First-principles data

Crystal  Symmetry  System  Method  Remark  Result
VNiF<sub>6</sub>  R-3, no. 148  -  DFT (PBEsol)  not the ground state  volume per atom 12.0 A^3/atom
Al<sub>2</sub>CdSeTe<sub>3</sub>  P1, no. 1  -  DFT (r2SCAN)  -  volume per atom 31.3 A^3/atom
ScAl3N4  R3m  +1.5% biaxial strain in the (0001) plane  DFT (PBEsol)  -  volume per atom 11.6 A^3/atom
WCdN<sub>2</sub>  P6<sub>3</sub>mc, no. 186  with the lattice vectors of ZnWN<sub>2</sub>  BEEF-vdW  -  N(E) within ~0.2 eV of E<sub>F</sub> 0.083 states/eV per atom
Pd2CuIn  P4/mmm  -  hybrid DFT (HSE06)  doubtful: it includes the strain energy of another functional's geometry  ΔH<sub>f</sub> -0.57 eV atom⁻¹
TlCaSbBr<sub>6</sub>  P312, no. 149  -  hybrid DFT (HSE06)  -  calculated VBM–CBM gap 3.27 eV
ordered Zn<sub>1.5</sub>Cd<sub>0.5</sub>BiPN<sub>4</sub>  P1, no. 1  -  DFT (r2SCAN)  without LO-TO splitting  ω<sub>max</sub>(Γ) 934 cm-1
ordered MgLaAgSi<sub>1.5</sub>Ge<sub>0.5</sub>  C2, no. 5  -  SevenNet-0 (machine-learned potential)  -  shear modulus (VRH average) 29.27 GPa; modulus of elasticity (Hill average) 77.86 GPa; ω<sub>max</sub>(Γ) of the simulation cell 388.2 cm-1; MgLaAgSi<sub>2</sub>–MgLaAgGe<sub>2</sub> mixing energy (I-4m2 endmembers as reference) 3.278 meV atom⁻¹; Poisson's ratio (Voigt–Reuss–Hill average) 0.330; longitudinal wave velocity of the polycrystalline aggregate 4.537 km/s